Computed values

Task: estimate the r2SCAN+rVV10 and r2SCAN result for Se$_3$S$_2$ (space group Cc).
Answer: main Raman peak position 240 cm^-1, percentage of the total Raman spectral area in the strongest line 18, Raman efficiency of the strongest peak 3000 ×10⁻⁹ per cm per sr, Raman efficiency summed over all modes 16000 ×10⁻⁹ per cm per sr and orientationally averaged clamped-ion permittivity 5.32

Task: estimate the r2SCAN result for KBa$_3$NbO$_6$ (space group R-3c).
Answer: K root mean square displacement (1D RMSD) at 0 K 0.055 angstrom, Ba root mean square displacement (1D RMSD) at 0 K 0.038 angstrom, Nb root mean square displacement (1D RMSD) at 0 K 0.033 angstrom and O root mean square displacement (1D RMSD) at 0 K 0.061 angstrom